{"formula": "GdNi", "sg": "Cmcm, no. 63", "case": "-1.2% uniaxial strain along [001]", "xc": "DFT-PBE", "density of states N(E) averaged over approximately E_F ± 0.2 eV [states/eV per atom]": 0.795, "⟨v_F⟩ [10⁵ m/s]": 3.683, "spin polarization around the Fermi energy [%]": -0.02, "largest local spin magnetic moment μ_spin [μ_B]": 6.853, "E_strain [meV atom⁻¹]": 0.339, "uniaxial stress (tension positive) [GPa]": -0.472}
{"formula": "SrZn2Ge2", "sg": "I4/mmm", "case": "+1% uniaxial strain along [100]", "xc": "DFT-PBEsol", "density of states N(E) averaged over approximately E_F ± 0.2 eV [states/eV per atom]": 0.227, "E_strain [meV atom⁻¹]": 0.534, "uniaxial stress (tension positive) [GPa]": 0.866}
{"formula": "Cu2CoSnSe4", "sg": "I-42m, no. 121", "case": "+2.4% biaxial strain in the (110) plane", "xc": "DFT-r2SCAN", "density of states N(E) averaged over approximately E_F ± 0.2 eV [states/eV per atom]": 0.184, "spin polarization around the Fermi energy [%]": -4.61, "largest local spin magnetic moment μ_spin [μ_B]": 2.230}
{"formula": "hexagonal Sb2Te", "sg": "P-3m1", "case": "+1% biaxial strain in the (0001) plane", "xc": "PBE+D3(BJ)", "remark": "doubtful", "density of states N(E) averaged over approximately E_F ± 0.2 eV [states/eV per atom]": 0.080}
{"formula": "CrSe2", "case": "2D sheet, on the lattice of VSe2", "xc": "DFT (LDA)", "density of states N(E) averaged over approximately E_F ± 0.2 eV [states/eV per atom]": 0.721, "largest local spin magnetic moment μ_spin [μ_B]": 0.000}
{"formula": "PtNi3Al4", "sg": "R3, no. 146", "case": "+1% uniaxial strain along [0001]", "xc": "PW91", "density of states N(E) averaged over approximately E_F ± 0.2 eV [states/eV per atom]": 0.261}
{"formula": "SiPb", "sg": "P63mc, no. 186", "xc": "DFT-PBE", "remark": "doubtful", "density of states N(E) averaged over approximately E_F ± 0.2 eV [states/eV per atom]": 0.075}
{"formula": "BaIrO3", "sg": "Pm-3m, no. 221", "xc": "DFT-PBEsol", "density of states N(E) averaged over approximately E_F ± 0.2 eV [states/eV per atom]": 0.808}
{"formula": "MnFe3", "sg": "Pm-3m, no. 221", "case": "+0.5% biaxial strain in the (001) plane", "xc": "DFT-r2SCAN", "remark": "doubtful", "density of states N(E) averaged over approximately E_F ± 0.2 eV [states/eV per atom]": 1.480, "⟨v_F⟩ [10⁵ m/s]": 2.898}
{"formula": "CdMg2Bi2", "sg": "P-3m1, no. 164", "xc": "DFT (LDA)", "density of states N(E) averaged over approximately E_F ± 0.2 eV [states/eV per atom]": 0.306}
{"formula": "AgPb2Sn2", "sg": "Ccc2, no. 37", "xc": "PBEsol+D3(BJ)", "density of states N(E) averaged over approximately E_F ± 0.2 eV [states/eV per atom]": 0.534}
{"formula": "ZrSnSe2Te2", "case": "2D sheet, -3% biaxial strain in its plane", "xc": "DFT-PBE", "density of states N(E) averaged over approximately E_F ± 0.2 eV [states/eV per atom]": 0.272, "E_strain [meV atom⁻¹]": 17.09, "mean normal membrane stress (tension positive) [N/m]": -2.091}
{"formula": "PbZnTe2", "sg": "R-3m, no. 166", "xc": "DFT-r2SCAN", "density of states N(E) averaged over approximately E_F ± 0.2 eV [states/eV per atom]": 0.102}
{"formula": "La2Ni2In", "sg": "P4/mbm, no. 127", "case": "+1.12% shear strain between [100] and [001]", "xc": "DFT-PBE", "density of states N(E) averaged over approximately E_F ± 0.2 eV [states/eV per atom]": 0.744, "E_strain [meV atom⁻¹]": 0.287, "σ_shear [GPa]": 0.365}
{"formula": "LiNbO3-type MnSnO3", "xc": "WC", "remark": "doubtful", "density of states N(E) averaged over approximately E_F ± 0.2 eV [states/eV per atom]": 0.085}
{"formula": "ZnFeSe2", "sg": "P-4m2, no. 115", "xc": "DFT (LDA)", "remark": "not the ground state", "density of states N(E) averaged over approximately E_F ± 0.2 eV [states/eV per atom]": 1.007, "⟨v_F⟩ [10⁵ m/s]": 1.306, "spin polarization around the Fermi energy [%]": -71.86, "largest local spin magnetic moment μ_spin [μ_B]": 3.072}